Simulation summary

Within N12, RbBrF2 (R-3m) is found to have a m<sub>e</sub>* of 1.23 m_e.